Computed values

Calculations on GdCo5 (P6/mmm) with r2SCAN yield a site-projected magnetic moment of Gd of -7.30 Bohr magnetons.
With r²SCAN+rVV10, we obtain for C2H7GdO8S (P-1) a site-projected magnetic moment of Gd of 6.89 Bohr magnetons.
With r2SCAN, we obtain for tetragonal Fe5Rh4Pd (P4/mmm) a site-projected magnetic moment of Pd of 0.32 Bohr magnetons.
With r²SCAN+rVV10, we obtain for monoclinic Tl3U2TiSe6 (C2/m) a site-projected magnetic moment of U of 2.46 Bohr magnetons and a site-projected magnetic moment of Ti of 1.22 Bohr magnetons.
With r²SCAN+U+rVV10, we obtain for tetragonal Cs2CoI5 (I4mm) a site-projected magnetic moment of Co of 2.40 Bohr magnetons.
With r²SCAN+U+rVV10, we obtain for trigonal NiVBr6 (P-31m) a site-projected magnetic moment of Ni of 1.60 Bohr magnetons and a site-projected magnetic moment of V of 1.19 Bohr magnetons.
With r2SCAN, we obtain for trigonal AmTiSbO6 (P312) a site-projected magnetic moment of Am of 5.48 Bohr magnetons.
Calculations on cubic Fe2In2O7 (Fd-3m) with r²SCAN+U yield a site-projected magnetic moment of Fe of 3.56 Bohr magnetons.
With r2SCAN, we obtain for tetragonal LaCeHgO2 (I4mm) a site-projected magnetic moment of Ce of 0.88 Bohr magnetons and a site-projected magnetic moment of Hg of 0.08 Bohr magnetons.
With r²SCAN+rVV10, we obtain for rhombohedral KBe2PuCl8 (R-3) a site-projected magnetic moment of Pu of 4.72 Bohr magnetons.
Calculations on tetragonal NpPu4O10 (I4/m) with r²SCAN+U yield a site-projected magnetic moment of Np of 2.67 Bohr magnetons and a site-projected magnetic moment of Pu of 3.67 Bohr magnetons.
Calculations on orthorhombic Ca2Ni2O5 (Pbam) with r²SCAN+U yield a site-projected magnetic moment of Ni of 1.11 Bohr magnetons.
Calculations on orthorhombic CsScNpSe5 (Cmcm) with r²SCAN+rVV10 yield a site-projected magnetic moment of Np of 3.06 Bohr magnetons.
With r2SCAN, we obtain for tetragonal YSc2Ag (P4mm) a site-projected magnetic moment of Y of 0.30 Bohr magnetons.
With r2SCAN, we obtain for monoclinic MnNi4Zn (C2/m) a site-projected magnetic moment of Mn of 3.55 Bohr magnetons and a site-projected magnetic moment of Zn of -0.03 Bohr magnetons.
With r2SCAN, we obtain for monoclinic Ag2Pt3O8 (C2/m) a site-projected magnetic moment of Ag of 0.23 Bohr magnetons.